First-principles data

DFT-LDA gives a tantalum atom occupying a tungsten lattice site in tungsten oxytetrachloride (WOCl4) [I4, #79] (1-in-5 replacement) (remark: doubtful: the moment doesn't fit the electron count, so bands are partly filled on this k-mesh) a total magnetization of the cell of 0.838 μ_B and a largest atomic spin magnetic moment of 0.065 μ_B. HSE gives the (010) surface of CsSnF2Br [Cm] (7.1 Å film) a computed bandgap of 4.10 eV. HISS predicts that an In2Ga2P3As(010) slab [Cm, #8] (10.1 Å thin film) has a computed minimum direct band gap of 2.426 eV. HSE gives a tantalum atom occupying a scandium lattice site in discandium carbide (Sc2C) [P-3m1, #164] (1-in-18 replacement) a near-Fermi-level density of states (DOS, window half-width ≈ 0.4 eV) of 0.571 states/eV per atom. HSE gives La2Pd3AgP4 [P-4m2, #115] a near-Fermi-level density of states (DOS, window half-width ≈ 0.4 eV) of 0.252 states/eV per atom. HSE gives Cs3Li3As2 [R-3m, #166] a computed largest energy gap near the Fermi level of 1.708 eV and a computed E_LUMO − E_HOMO of 1.708 eV. GGA-PBEsol predicts that Cr2Fe [Fmmm, #69] (remark: without LO-TO splitting) has a highest Γ-point phonon frequency of 314 1/cm. r2SCAN+rVV10 gives a Ba2Cu3O5(010) slab [Immm, #71] (3.9 Å thin film) a near-Fermi-level density of states (DOS, window half-width ≈ 0.2 eV) of 0.212 states/eV per atom. GGA-PBEsol gives a BaCaSi(100) slab [Pnma, #62] (16.9 Å thin film) an ionization potential of 3.66 eV. r²SCAN gives a neutral lanthanum antisite on the rhodium site (6-fold site) in La3Rh7Au2 [C2/m, #12] (36-atom simulation cell) a near-Fermi-level density of states (DOS, window half-width ≈ 0.4 eV) of 0.686 states/eV per atom. HSE gives Al5InP2As3Sb [Pmm2, #25] (remark: doubtful: it includes the strain energy of another functional's geometry) a ΔH_mix relative to In6P2As3Sb (Pmm2) and Al6P2As3Sb (Pmm2) of 10.43 meV per atom. r²SCAN predicts that Ca2Mn2P2N [C2/m] has a V/N of 15.5 Å3/atom.